DFT results

Within hybrid DFT (HSE06), Hg at the Al position (Hg_Al) in alpha-aluminum oxide (space group R-3c) (overall spin moment 1 μB when the defect charge is -2, 0 μB when it is -3) (remark: such barriers missed their lab check, and real ones can be far lower) is found to have a classical thermal barrier for electron capture from the 1D configuration-coordinate model, starting charge state -2 of 0.07 eV and a Marcus barrier for conduction-band electron capture by the -2 charge state of 0.07 eV. The Si-W pair (Si_Hf–W_Hf) in baddeleyite-type hafnia (total spin moment of 1 μB in the +1 charge state and 2 μB in the 0 charge state, with a metastable structure in the 0 charge state) was studied in hybrid DFT (HSE06) (remark: such barriers missed their lab check, and real ones can be far lower), where its classical thermal barrier for electron capture from the 1D configuration-coordinate model, starting charge state +1 equals 0.15 eV and its Marcus barrier for conduction-band electron capture by the +1 charge state equals 0.14 eV. A vacancy of Mg in MgO (space group Fm-3m) (net spin 4 μB at charge +2 and 3 μB at charge +1) was studied in DD-r2SCAN (remark: the spin is unsure; the carrier changes its orbital on the way; such barriers missed their lab check, and real ones can be far lower), where its classical barrier for hole capture at charge state +1 (configuration-coordinate diagram) equals 0.01 eV and its hole capture barrier from Marcus theory (initial charge state +1) equals 0.01 eV. Within DFT (r2SCAN), Ag at the Ge position (Ag_Ge) in argutite (germania) (total spin moment of 0 μB in the +1 charge state and 1 μB in the 0 charge state, with a metastable structure in the +1 charge state) (remark: from an extrapolated curve; such barriers missed their lab check, and real ones can be far lower) is found to have a classical thermal barrier for electron capture from the 1D configuration-coordinate model, starting charge state +1 of 0.65 eV. Within DD-r2SCAN, S at the O position (S_O) in ordered Hf0.5Zr0.5O2 (space group Pc) (at an O site coordinated by 2 Hf and 1 Zr (mean distance 2.11 Å), magnetic moment 0 μB in charge state +4 and 1 μB in charge state +3, metastable configuration in charge state +4) (remark: it has rearranged away from the named sites; one charge is never the lowest (negative U); such barriers missed their lab check, and real ones can be far lower) is found to have a classical thermal barrier for electron capture from the 1D configuration-coordinate model, starting charge state +4 of 2.08 eV and a Marcus barrier for conduction-band electron capture by the +4 charge state of 0.54 eV. The P-O pair (P_Si–O_i) in alpha-quartz silicon dioxide (total spin moment of 0 μB in the +1 charge state and 1 μB in the 0 charge state, with a metastable structure in the 0 charge state) was studied in DFT (r2SCAN) (remark: one vibration describes it poorly; such barriers missed their lab check, and real ones can be far lower), where its classical barrier for hole capture at charge state 0 (configuration-coordinate diagram) equals 0.31 eV. Within DFT (r2SCAN), Be on Ga's site next to a vacancy of O in beta-Ga2O3 (space group C2/m) (on the Ga site with 4 O neighbours at a mean 1.84 Å and the O site with 3 Ga neighbours at a mean 1.91 Å, net spin 1 μB at charge 0 and 0 μB at charge -1, in a metastable form at charge -1) (remark: one charge is never the lowest (negative U); the host also self-traps holes; from an extrapolated curve; such barriers missed their lab check, and real ones can be far lower) is found to have a classical barrier for hole capture at charge state -1 (configuration-coordinate diagram) of 0.26 eV and a hole capture barrier from Marcus theory (initial charge state -1) of 0.30 eV. The Ga-O pair (Ga_Zn–O_i) in InGaZnO4 (IGZO) (space group P2/m) (ordered cation arrangement, net magnetization 0 μB (q = +1), 1 μB (q = 0), local-minimum rather than ground-state structure for q = +1) was studied in HISS (remark: a lower electronic state was found; one charge is never the lowest (negative U); the pair isn't bound at some charges; one vibration describes it poorly; from an extrapolated curve; such barriers missed their lab check, and real ones can be far lower), where its classical thermal barrier for electron capture from the 1D configuration-coordinate model, starting charge state +1 equals 0.76 eV, its Marcus barrier for conduction-band electron capture by the +1 charge state equals 0.53 eV and its hole capture barrier from Marcus theory (initial charge state 0) equals 0.11 eV. Within DD-r2SCAN, the Ta interstitial (Ta_i) in GaN (gallium(III) nitride) (overall spin moment 0 μB when the defect charge is +5, 1 μB when it is +4) (remark: the same atoms are lower as another defect; an unsure charge correction; from an extrapolated curve; such barriers missed their lab check, and real ones can be far lower) is found to have a classical thermal barrier for electron capture from the 1D configuration-coordinate model, starting charge state +5 of 1.36 eV. Within HISS, Ni at the Ti position (Ni_Ti) in anatase titania (overall spin moment 2 μB when the defect charge is +2, 1 μB when it is +1) (remark: the same atoms are lower as another defect; the host also self-traps holes; such barriers missed their lab check, and real ones can be far lower) is found to have a classical barrier for hole capture at charge state +1 (configuration-coordinate diagram) of 0.01 eV and a hole capture barrier from Marcus theory (initial charge state +1) of 0.01 eV. Rh at the Ga position (Rh_Ga) in GaP (gallium(III) phosphide) (overall spin moment 0 μB when the defect charge is +2, 1 μB when it is +1) was studied in hybrid DFT (HSE06) (remark: such barriers missed their lab check, and real ones can be far lower), where its classical barrier for hole capture at charge state +1 (configuration-coordinate diagram) equals 0.02 eV and its hole capture barrier from Marcus theory (initial charge state +1) equals 0.02 eV. The Mg-vacancy pair (Mg_Zn–V_O) in ZnO (zinc(II) oxide) (overall spin moment 0 μB when the defect charge is +2, 1 μB when it is +1) was studied in DD-r2SCAN (remark: one charge is never the lowest (negative U); the pair isn't bound at some charges; from an extrapolated curve; such barriers missed their lab check, and real ones can be far lower), where its classical thermal barrier for electron capture from the 1D configuration-coordinate model, starting charge state +2 equals 0.01 eV, its Marcus barrier for conduction-band electron capture by the +2 charge state equals 0.03 eV and its hole capture barrier from Marcus theory (initial charge state +1) equals 0.38 eV. Within DFT (r2SCAN), the Pt-C pair (Pt_Si–C_i) in Si (silicon) (total spin moment of 0 μB in the 0 charge state and 1 μB in the -1 charge state, with a metastable structure in the 0 charge state) (remark: the same atoms are lower as another defect; a lower electronic state was found; the carrier changes its orbital on the way; from an extrapolated curve; such barriers missed their lab check, and real ones can be far lower) is found to have a classical thermal barrier for electron capture from the 1D configuration-coordinate model, starting charge state 0 of 0.00 eV. The Al-vacancy pair (Al_Si–V_N) in beta-silicon nitride (N sublattice position coordinated by 3 Si atoms, mean separation 1.73 Å, total spin magnetization 1 μB (charge state +1), 0 μB (charge state 0)) was studied in DD-r2SCAN (remark: one charge is never the lowest (negative U); from an extrapolated curve; such barriers missed their lab check, and real ones can be far lower), where its classical barrier for hole capture at charge state 0 (configuration-coordinate diagram) equals 0.02 eV and its hole capture barrier from Marcus theory (initial charge state 0) equals 0.03 eV. C on Ge's site next to P on Ge's site in diamond-cubic Ge (space group Fd-3m) (net spin 0 μB at charge +1 and 1 μB at charge 0) was studied in HISS (remark: a lower electronic state was found; the pair isn't bound at some charges; one vibration describes it poorly; such barriers missed their lab check, and real ones can be far lower), where its classical barrier for hole capture at charge state 0 (configuration-coordinate diagram) equals 0.22 eV. Within DFT (r2SCAN), Nb at the Zr position (Nb_Zr) in monoclinic zirconium dioxide (overall spin moment 1 μB when the defect charge is 0, 2 μB when it is -1) (remark: from an extrapolated curve; such barriers missed their lab check, and real ones can be far lower) is found to have a classical thermal barrier for electron capture from the 1D configuration-coordinate model, starting charge state 0 of 0.02 eV and a Marcus barrier for conduction-band electron capture by the 0 charge state of 0.02 eV. Cr at the Ti position (Cr_Ti) in antiferrodistortive STO (overall spin moment 2 μB when the defect charge is 0, 3 μB when it is -1) was studied in DFT (r2SCAN) (remark: the carrier changes its orbital on the way; depends on the cell's size; may include a distortion of the host itself; from an extrapolated curve; such barriers missed their lab check, and real ones can be far lower), where its classical barrier for hole capture at charge state -1 (configuration-coordinate diagram) equals 0.00 eV. Within hybrid DFT (HSE06), N at the O position (N_O) in ZrSiO4 (zirconium orthosilicate) (space group I4_1/amd) (total spin moment of 1 μB in the +2 charge state and 0 μB in the +1 charge state, with a metastable structure in the +2 charge state) (remark: one charge is never the lowest (negative U); the same atoms are lower as another defect; such barriers missed their lab check, and real ones can be far lower) is found to have a classical barrier for hole capture at charge state +1 (configuration-coordinate diagram) of 0.02 eV and a hole capture barrier from Marcus theory (initial charge state +1) of 0.03 eV. Within hybrid DFT (HSE06), Na on In's site in zinc-blende InP (space group F-43m) (net spin 0 μB at charge 0 and 1 μB at charge -1) (remark: the spin is unsure; one vibration describes it poorly; such barriers missed their lab check, and real ones can be far lower) is found to have a classical thermal barrier for electron capture from the 1D configuration-coordinate model, starting charge state 0 of 0.29 eV. Within DD-r2SCAN, Al on C's site in 4H-SiC (space group P63mc) (on the quasi-cubic site of C, net spin 2 μB at charge +3 and 1 μB at charge +2) (remark: the spin is unsure; the same atoms are lower as another defect; such barriers missed their lab check, and real ones can be far lower) is found to have a classical barrier for hole capture at charge state +2 (configuration-coordinate diagram) of 0.08 eV and a hole capture barrier from Marcus theory (initial charge state +2) of 0.06 eV. C on S's site in 2H-MoS2 (space group P63/mmc) (net spin 0 μB at charge 0 and 1 μB at charge -1) was studied in DD-r2SCAN (remark: from an extrapolated curve; such barriers missed their lab check, and real ones can be far lower), where its classical thermal barrier for electron capture from the 1D configuration-coordinate model, starting charge state 0 equals 0.31 eV and its classical barrier for hole capture at charge state -1 (configuration-coordinate diagram) equals 1.14 eV. Within HISS, interstitial O in wurtzite AlN (space group P63mc) (net spin 1 μB at charge -1 and 0 μB at charge -2, in a metastable form at charge -1) (remark: one charge is never the lowest (negative U); such barriers missed their lab check, and real ones can be far lower) is found to have a classical thermal barrier for electron capture from the 1D configuration-coordinate model, starting charge state -1 of 0.47 eV, a Marcus barrier for conduction-band electron capture by the -1 charge state of 0.89 eV and a hole capture barrier from Marcus theory (initial charge state -2) of 0.25 eV. Within hybrid DFT (HSE06), Y on In's site in bixbyite In2O3 (space group Ia-3) (on the In site with 6 O neighbours at a mean 2.19 Å, net spin 1 μB at charge +1 and 0 μB at charge 0) (remark: the host also self-traps holes; from an extrapolated curve; such barriers missed their lab check, and real ones can be far lower) is found to have a classical barrier for hole capture at charge state 0 (configuration-coordinate diagram) of 0.15 eV and a hole capture barrier from Marcus theory (initial charge state 0) of 0.19 eV. Within HISS, Sn at the La position (Sn_La) in A-type lanthana (overall spin moment 1 μB when the defect charge is 0, 0 μB when it is -1) (remark: one charge is never the lowest (negative U); the host also self-traps holes; such barriers missed their lab check, and real ones can be far lower) is found to have a classical barrier for hole capture at charge state -1 (configuration-coordinate diagram) of 0.86 eV and a hole capture barrier from Marcus theory (initial charge state -1) of 0.64 eV.